Computed values

compound	system	functional	remark	isotropic ¹¹⁵In hyperfine coupling [MHz]	principal ¹¹⁵In hyperfine value (smallest in size) [MHz]	principal ¹¹⁵In hyperfine value (middle in size) [MHz]	principal ¹¹⁵In hyperfine value (largest in size) [MHz]
low-density non-crystalline InGaZnO<sub>4</sub> (mass density 5.53 g/cm³)	In atom (neighbours O at 2.09, 2.14, 2.17, 2.19, 2.22 and 2.50 Å; nearest metal Zn at 2.96 Å; 4.31 Å from the defect) at an O vacancy holding one H (charge 0; as H on metal; the missing O was bonded to 3 In and 1 Ga; nearest metals Ga at 1.9 Å, In at 2.3 Å, In at 2.5 Å, In at 2.8 Å and In at 2.9 Å)	HSE06 on r2SCAN geometries	not checked against measurements; a learned potential made the glass; this method's Ga and In couplings were 30 to 70% too small in two measured radicals; the isotropic part lacks core polarization; this form is never the stable one in HSE06	32.6	30.4	30.6	36.8